DFT results

r²SCAN+rVV10 predicts that a slab model of the tetragonal ZrO2 (100) surface (P42/nmc, free-standing, 8 cation layers) (Miller indices referred to a 3.6 × 3.6 × 5.2 Å cell, 1 HCl adsorbed per 37 Å² surface cell on each side) (remark: not checked against measurements) has an average bond length in cation layer 1 from the surface (averaged over both surfaces) of 2.139 Å, an average bond length in cation layer 2 from the surface (averaged over both surfaces) of 2.167 Å, an average bond length in cation layer 3 from the surface (averaged over both surfaces) of 2.148 Å and an average bond length in cation layer 4 from the surface (averaged over both surfaces) of 2.155 Å.

PBEsol ΔSCF on r²SCAN+rVV10 geometries predicts that a C atom (in C4H9S; bonded to 2 H and 2 C; one of 2 alike) of reacted BuSH (split into C4H9S (on Ru) and H (on Ru)) on bare, unpassivated (110) RuAl (adsorbed at a surface density of 1.00 × 10¹⁴ per cm²) (remark: not checked against measurements; other products may be lower) has a core-level C 1s binding-energy shift (relative to C bonded to 2 H and 2 C in gaseous BuSH, 1.52 and 1.53 Å from its heavy neighbours, after adding the adsorbate-free surface's work function) of -1.19 eV.